Simulation summary

Crystal	Symmetry	Theory	Result
AuPd2Mg6	P-3m1, #164	r²SCAN	states at the Fermi level per eV per atom of its element (Pd 4d) 0.13; states at the Fermi level per eV per atom of its element (Au 5d) 0.049
Sr5Si3	I4/mcm, #140	r²SCAN	states at the Fermi level per eV per atom of its element (Sr 4d) 0.20; states at the Fermi level per eV per atom of its element (Si 3p) 0.39
SnSc6Ge2S3	C2/m, #12	r²SCAN	states at the Fermi level per eV per atom of its element (Sc 3d) 0.39; states at the Fermi level per eV per atom of its element (Sn 5s) 0.002; states at the Fermi level per eV per atom of its element (Sn 5p) 0.42; states at the Fermi level per eV per atom of its element (Ge 4s) 0.002; states at the Fermi level per eV per atom of its element (Ge 4p) 0.25; states at the Fermi level per eV per atom of its element (S 3p) 0.041
Cu5Pd5Sr2	Pmmm, #47	r²SCAN	states at the Fermi level per eV per atom of its element (Sr 4d) 0.22; states at the Fermi level per eV per atom of its element (Pd 4d) 0.20; states at the Fermi level per eV per atom of its element (Cu 3d) 0.083
Ni2MgCa2	Immm, #71	r²SCAN	states at the Fermi level per eV per atom of its element (Ca 3d) 0.31; states at the Fermi level per eV per atom of its element (Ni 3d) 0.40
Al2Ir2Mn2TaZr	P-4m2, #115	r²SCAN	states at the Fermi level per eV per atom of its element (Zr 4d) 0.37; states at the Fermi level per eV per atom of its element (Ta 5d) 0.60; states at the Fermi level per eV per atom of its element (Mn 3d) 1.04; states at the Fermi level per eV per atom of its element (Ir 5d) 0.30; states at the Fermi level per eV per atom of its element (Al 3p) 0.11
RuTh2Se	R-3m, #166	r2SCAN+rVV10	states at the Fermi level per eV per atom of its element (Th 6d) 0.33; states at the Fermi level per eV per atom of its element (Th 5f) 0.084; states at the Fermi level per eV per atom of its element (Ru 4d) 0.059; states at the Fermi level per eV per atom of its element (Se 4p) 0.026
ZnCdCsF6	Imma, #74	r²SCAN	states at the Fermi level per eV per atom of its element (Cd 4d) 0.13; states at the Fermi level per eV per atom of its element (Zn 3d) 0.51; states at the Fermi level per eV per atom of its element (F 2p) 0.26